First-principles data

## [Ni(CH5N)(H2O)5]²⁺(aq), octahedral, triplet, ligand bound by 1 amine N; ligand, in any protonation state: methylamine
B3LYP-D4/C-PCM with no outer waters results
highest harmonic vibrational frequency: 3830 cm⁻¹

## CH3CH2CH2C(ads) → CH3CH2CHC(ads) + H(ads) on hexagonal MoSi2(10-11) (Si termination)
optB88-vdW//rev-vdW-DF2 results
remark: not checked against measurements
reaction energy with each species adsorbed separately: -0.13 eV

## W (110), bare, reaction Ta(NtBu)(NMe2)3 → Ta(NtBu)(NMe2)2* + NMe2* (Ta(NtBu)(NMe2)3 = (tert-butylimido)tris(dimethylamido)tantalum) at a full inhibitor layer of butanethiol (bound by BuSH → C4H9* + S* + ½ H2; 2.7 per nm²), 1.48 nm² periodic slab model
r²SCAN+rVV10 results
remark: not checked against measurements; the inhibitors move aside, over an unknown barrier
apparent activation energy relative to the separated reactants: 0.22 eV
surface reaction barrier starting from the adsorbed state: 1.14 eV
change in transition-state energy on inhibition, inhibited minus uninhibited, most favourable site on each surface: 4.55 eV
energy of the adsorbed products relative to the separated reactants: -0.38 eV

## abstraction HfCl4(g) + SiCl3(g) → HfCl3(g) + SiCl4(g)
PBE0-D3(BJ)//ωB97X-D3(BJ) results
remark: the same calculation in ωB97M-V missed its lab check on activation energies; the saddle lies below the separated products; strong spin-orbit coupling is left out
enthalpy of activation at 298 K (doublet pathway, from separated reactants): 21.2 kJ/mol

## polar orthorhombic (Pca21) HfO2 with Sr on 3.12% of the cation sites and compensating vacancies on 1.56% of the O sites, (111) film at -3% biaxial strain, one quasi-random Hf31SrO63 cell, uniform polarization reversal with the polar and spacer layers swapping roles
r2SCAN meta-GGA results
remark: not checked against measurements
switching barrier Eb: 41.5 meV per formula unit
energy difference between the reversed and initial states at fixed dopant positions: 36.2 meV per formula unit
½ΔP on switching, c-axis component: 50.5 μC/cm2

## In-Ga-O in the amorphous phase (In:Ga at. ratio 2:1), Ga atom (bonded to 4 O; 2.77 Å from the defect) at an O vacancy holding one H (charge -1; as H on metal; the missing O was bonded to 3 In and 1 Ga; nearest metals In at 1.7 Å, Ga at 2.2 Å, In at 2.2 Å, Ga at 2.5 Å and Ga at 3.5 Å)
LAK on r²SCAN geometries results
remark: such values missed their lab check; a learned potential made the glass; metals trap two of the electrons, and in HSE06 such forms are almost never as stable as charge +1; the sign means little, as η is near 1
gallium-71 quadrupolar coupling C_Q: -14.7 MHz

## adlayer of RhCp on Si-terminated MnP-type RhSi(011) (axes b < a < c), periodic surface cell of 1.58 square nanometres
optB88-vdW//rev-vdW-DF2 results
remark: not checked against measurements; the surface itself rearranges; a forced packing, past saturation
integral formation energy per adsorbate at 5.1 nm⁻², Rh(s)/CH4(g)/H2(g) references: 5.56 eV

## heterostructure of SiO2 on 4H-SiC with (11-20) substrate orientation, Si atom (bonded to 4 C at 1.83 to 1.88 Å; 2.6 Å from the defect's centre; 5.1 Å into the 4H-SiC from the interface) at interstitial C (charge +1; spin moment 1 μB; 7.3 Å into the 4H-SiC from the interface) in a stack
HSE06 ΔSCF results
remark: atoms' shifts narrowly missed their lab check; one small model of the interface; the mean of any spin-split line; the frozen core made Si's shifts 12% too large in test molecules
Si 2p CLS vs. the mean BE inside defect-free 4H-SiC: 0.48 eV

## B2 IrSc in Pm-3m, cubic, r2SCAN-optimized geometry
LAK + Boltzmann transport with a constant mean free path results
remark: the same calculation in r2SCAN missed its lab check
295 K ordinary Hall coeff. (low field, − for electrons, + for holes): -1.08 ×10⁻¹⁰ m³/C

## O-substituted wurtzite Al0.75Sc0.25N (anion-site fraction 12.5%) with compensating cation vacancies (cation-site fraction 4.17%), unstressed, one Al34Sc12N42O6 SQS, uniform polarity inversion across the flat-layer hexagonal state
DFT-LDA results
remark: not checked against measurements
switching barrier Eb: 83.9 meV per formula unit
energy difference between the reversed and initial states at fixed dopant positions: 22.1 meV per formula unit

## (11-20) 180° domain wall in wurtzite MgTe, armchair polarity inversion boundary
r2SCAN meta-GGA results
remark: not checked against measurements
domain wall energy: 77.3 mJ/m²
energy barrier for domain-wall motion by one step, per unit area: 85.3 mJ/m²
ΔP (across the wall): 86.9 μC/cm2

## transition state for the gas-phase silylation reaction Al(CH3)2Cl + SiHCl3 → Al(SiCl3)(CH3)Cl + CH4, on the S = 0 spin surface
ωB97X-D3(BJ) results
imaginary-mode wavenumber (magnitude): 1357 cm⁻¹
Al–H distance for the extra bond between the two reactants: 1.66 Å
Mayer bond order (MBO) of the additional Al–H bond linking the reactants: 0.29
overall charge on the first reactant's atoms by Hirshfeld (stockholder) partitioning: 0.04 e